Simulation summary

Q: What does r²SCAN ΔSCF give for the Na_Cd-V_Te complex in zinc-blende CdTe in #216 (charge -1, atom: Te with 3 Cd at 2.80 Å and 1 Na at 3.04 Å, 3.0 Å from the defect) (remark: such values missed their lab check, which had only other elements)?
A: The Te 3d BE shift vs. pristine crystal is -0.64 eV, the Te 3d BE shift due to initial-state effects, relative to the perfect lattice is -0.71 eV and the core-hole screening component of the tellurium 3d XPS chemical shift vs. the defect-free crystal is 0.07 eV.

Q: What does r²SCAN ΔSCF give for the Te_P-V_P complex in zinc-blende GaP (charge 0, atom: Te with 4 Ga at 2.63 to 2.99 Å, part of the defect) (remark: such values missed their lab check, which had only other elements; one k-point can split like atoms by about 0.3 eV)?
A: The Te 3d core-level binding energy shift relative to substitutional Te on the P site in charge state +1 is -0.50 eV, the Te 3d BE shift due to initial-state effects, relative to the Te-on-P defect at q = +1 is -0.43 eV and the final-state contribution to the Te 3d core-level shift relative to Te on the P site in charge state +1 is -0.07 eV.